First-principles data

[r²SCAN+rVV10 on r²SCAN geometries] Ir [Fm-3m], cleavage through a sheet of interstitial B in the (111) plane, 3.91 B per nm² or 1 per 4 primitive cells of the plane, neutral cell, cut between atomic planes 2.22 Å apart (remark: not checked against measurements): change in relaxed cleavage energy per boron atom (energy of segregation from the crystal to the cleaved surface, negative means embrittlement) = -1.36 eV, relative change in relaxed W_sep vs. the pure crystal = -14.5 %, ideal work of separation to form two relaxed surfaces = 5.05 J m-2
[PBE0-D3(BJ)//ωB97X-D3(BJ)] dissociative electron capture by gaseous LaCl3(CO) to give LaCl2(CO) + Cl⁻ (remark: not checked against measurements): Eth (thermochemical, 0 K) = 1.19 eV
[r²SCAN+rVV10] In2O3 (bixbyite), (111) surface, no adsorbates, ligand transfer O* + POCl3 → O-POCl2* + Cl*, which hands Cl to a top In atom (originally bonded to 5 O), surface unit cell of 1.78 nm² (remark: not checked against measurements): energy of adsorption before the reaction step (negative if bound) = -1.10 eV
[HISS] zinc-blende SiGe [F-43m], Au on Si's site, an ordered alloy, net spin 0 μB at charge -1 and 1 μB at charge -2 (remark: the spin is unsure; the same atoms are lower as another defect): generalized coordinate change ΔQ, charge states -1/-2 = 2.01 amu^½ Å, peak atomic displacement for the -1/-2 charge-state pair = 0.08 Å
[HSE06 hybrid DFT] O vacancy near the interface of HfO2/SiO2 on Si(001) (model 2), depth 4.6 Å into a-HfO2 from the second SiO2–HfO2 interface (interface 3), bonded to 3 Hf (remark: one site in one model): total spin magnetic moment (q = +2) = 0.00 μB, d_min(Hf–Hf) across the vacancy, q = +2 = 3.81 Å
[PBEsol on HSE06 geometries] sapphire (aluminum oxide), C-on-O substitution adjacent to an Y-on-Al substitution, charge 0, spin 1, about C1 symmetry, nucleus: Al with 5 O at 1.85 to 2.03 Å and 1 C at 1.93 Å, 1.93 Å from the atom with the most spin: ²⁷Al CQ = -11.7 MHz, net spin within the atom's Voronoi cell = 0.013 electrons
[RPBE] Nb self-diffusion along the Σ3 (112)[1-10] symmetric tilt grain boundary in bcc Nb (remark: the same calculation in r2SCAN missed its lab check): Q ∥ [1-10] (incl. any defect formation) = 2.93 eV, Q ∥ [11-1] (incl. any defect formation) = 2.70 eV
[DD-r²SCAN] hexagonal lanthana, Sn-on-La substitution, overall spin moment 0 μB when the defect charge is +1, 1 μB when it is 0, metastable arrangement when it is 0 (remark: one charge is never the lowest (negative U); the host also self-traps holes; such values missed their lab check): vertical optical emission energy, defect to valence band, charge 0 before capture = 1.69 eV
[DD-PBE0 on HSE06 geometries] o-hafnia [Pca21], C-on-O substitution adjacent to a Si-on-Hf substitution, charge +1, spin 1/2, on the O site with 4 Hf at a mean 2.18 Å, about C1 symmetry, nucleus: Hf with 7 O at 2.03 to 2.27 Å, 3.47 Å from the atom with the most spin (remark: the electron may be partly the host's own; the isotropic part lacks core polarization): ¹⁷⁷Hf isotropic hyperfine parameter a_iso = 15.0 MHz, axial part (A∥ − A_iso)/2 of the ¹⁷⁷Hf hyperfine tensor = 1.17 MHz
[HSE06 hybrid DFT] m-zirconium dioxide, W interstitial defect (remark: a lower state may be missing; spin-orbit coupling matters here, and is left out; less sure for a partly filled d or f shell; the host's gap may be too narrow; this method missed its lab check): trap level Et − Ev (0/2-) = 4.87 eV, trap depth Ec − Et (0/2-) = 0.42 eV
[r2SCAN meta-GGA] Au [Fm-3m], Mg migration by the vacancy mechanism, path: the lowest for long-range travel, on Au's site, paired with a vacancy of Au: diffusion barrier = 0.50 eV
[CCSD(T)//ωB97X-D3(BJ)] gas-phase dissociation Si(iBu)F3 → SiF3 + iBu (remark: not checked against measurements): BDE(0 K) = 4.25 eV